Simulation summary

A C atom (in C2H6Ga; bonded to 3 H and Ga; one of 2 alike) of the adsorbed product of the step N-H* + GaMe3 → N-GaMe2* + CH4 on NH2/H-terminated GaN(10-10) (one NH2 on each top-layer Ga, one H on each top-layer N) (surface coverage 1.01 nm⁻²) was studied in r2SCAN on r2SCAN+rVV10 geometries (remark: the product may have lower forms), where its ground-state partial charge on C from Bader analysis equals -0.37 e, its final-state Bader charge of C, including the core-hole charge equals -1.18 e, its increase in the adsorbate's Bader electron population with the core hole (an overestimate of the charge transfer) equals 0.20 and its initial-state C 1s CLS range over like atoms (max − min) equals 0.06 eV.